Calculated properties

C15 KBi2 (ε_biax = +3.6% in the (001) plane, all other strains zero) was studied in r2SCAN, where its mean distance to the nearest neighbour equals 3.617 Å, its shortest distance from K to its first shell of neighbours equals 3.982 Å and its longest distance from K to its first shell of neighbours equals 4.231 Å.

Nb2CoInS2 [Pm, No. 6] ((001) in-plane biaxial strain of +1.5%) was studied in PBE, where its volume equals 17 Å³/atom.

LaCoO3 [Imma, No. 74] ((010) in-plane biaxial strain of -4.5%) was studied in PBEsol, where its longest distance from Co to its first shell of neighbours equals 2.017 Å and its strain normal to the (010) plane equals 5.618 %.

V2Se5 [Pbam, No. 55] (under 3 GPa pressure) was studied in r2SCAN (remark: doubtful: it includes the strain energy of another functional's geometry), where its enthalpy relative to the I4/mmm structure equals -267.2 meV/atom.

Within PET-OMat-S (machine-learned potential), VHfTaC3 [P-3m1] is found to have an elastic constant C44 of 207.6 GPa.

KLiH2O2 [P-4m2] was studied in MACE-MPA-0 (machine-learned potential) (remark: doubtful: it relaxed to a cell whose proportions differ from the given one's by over 8%), where its formation energy equals -1.3 eV/atom.

PbZnSSe [P3m1] (+1.5% uniaxial strain along [1-100]) was studied in vdW-DF2, where its computed band gap equals 0.2 eV.

Within PBE+D3(BJ), NaHF2 [R-3m, No. 166] (under uniaxial strain of -2.4% in the [0001] direction) (remark: doubtful) is found to have a lowest optical phonon at the zone centre (negative if imaginary) of 160.1 cm⁻¹.

CdPO3 [R3] (+1.2% uniaxial strain along [0001]) was studied in PBEsol, where its volume equals 17 Å³/atom.

NaCaLaBr6 [P312, No. 149] was studied in PBEsol, where its formation energy equals -2.0 eV/atom.

Li2PtH4 [I4/mmm] was studied in LDA, where its electron effective mass equals 0.34 m_e.

Within PBE, HfFeAl [Amm2] is found to have a volume of 16 Å³/atom.